Simulation summary

Q: What does DFT-r2SCAN give for NiAuBi3 in P21/m?
A: The shortest distance from Ni to its first shell of neighbours is 2.601 Å and the longest distance from Ni to its first shell of neighbours is 2.865 Å.

Q: What does DFT-HSE06 give for Ag₂NiO₄Pt in P2/m?
A: The shortest distance from Ni to its first shell of neighbours is 1.891 Å and the longest distance from Ni to its first shell of neighbours is 1.891 Å.

Task: estimate the DFT-r2SCAN result for Cu₂NiSn₄ in C2/m.
Answer: shortest distance from Ni to its first shell of neighbours 2.541 Å and longest distance from Ni to its first shell of neighbours 2.820 Å

Task: estimate the DFT-r2SCAN result for Hg₃MgNiRh in C2/m.
Answer: shortest distance from Ni to its first shell of neighbours 2.631 Å and longest distance from Ni to its first shell of neighbours 2.908 Å